DFT results

## In₃AlGa₂N₅As (space group Cm, no. 8)
r2SCAN results
volume per atom: 15 A^3/atom